First-principles data

According to RPBE//rev-vdW-DF2, the dissociation of adsorbed SiH2I into adsorbed SiHI and H on Ni/Si-terminated NiSi(010) (b < a < c setting) (remark: the barrier may be too low, as DFT didn't follow the whole path) has an activation barrier from the adsorbed reactant of 0.37 eV.
At the r²SCAN+rVV10 level, Sn-doped, O-deficient polar orthorhombic Pca2_1 Hf0.5Zr0.5O2 with Sn on 6.25% of cation sites and uncompensated vacancies on 1.56% of O sites (fully relaxed Hf15Zr15Sn2O63 supercell, one special quasi-random structure) shows a mean Born effective charge of Sn of 4.03 e, a mean Born effective charge of Hf of 5.26 e, a mean Born effective charge of Zr of 5.33 e and a mean Born effective charge of O of -2.65 e.